{"formula": "diamond cubic Si", "case": "Bi–C defect pair (Bi_Si–C_i), net magnetization 0 μB (q = +1), 1 μB (q = 0), metastable geometry for q = 0", "xc": "r²SCAN", "remark": "this method missed its lab check", "transition level above valence band (+1/0) [eV]": 0.36, "transition level below conduction band (+1/0) [eV]": 0.41}
{"formula": "monoclinic HfO2", "case": "vacancy–H defect pair (V_O–H_i), 3-fold Hf-coordinated O site, mean distance 2.08 Å, total magnetic moment 1 μB for q = +2 and 0 μB for q = +1, metastable configuration for q = +1", "xc": "DD-r²SCAN", "remark": "one charge is never the lowest (negative U); the pair isn't bound at some charges", "transition level above valence band (+2/+1) [eV]": 4.50, "transition level below conduction band (+2/+1) [eV]": 2.08}
{"formula": "3C-SiC", "sg": "F-43m", "case": "Si-site Co, net magnetization 1 μB (q = 0), 2 μB (q = -1), metastable geometry for q = -1", "xc": "DD-r²SCAN", "transition level above valence band (0/-1) [eV]": 1.52, "transition level below conduction band (0/-1) [eV]": 1.08}
{"formula": "θ-Al2O3", "case": "N–N defect pair (N_O–N_O), lowest-energy configuration for each charge state", "xc": "HSE06", "remark": "its two charges lie on unlike sites or axes; not checked against measurements", "transition level above valence band (+2/0) [eV]": 1.55, "pressure coefficient of the transition level's height above the valence band (+2/0) [meV/GPa]": -10, "pressure coefficient of the transition level's depth below the conduction band (+2/0) [meV/GPa]": 55}